DFT results

[r2SCAN] Tl2Si2O5 [Fm-3m], (100) surface: VBM depth below vacuum = 5.8 eV
[r2SCAN] O₆Sn₂Zr(010) [No. 65]: VBM depth below vacuum = 7.6 eV
[r2SCAN] MoO₄Sn(101) [No. 52]: VBM depth below vacuum = 5.8 eV
[r2SCAN+rVV10] CaTe₃Tl₄(001) [No. 140]: VBM depth below vacuum = 4.6 eV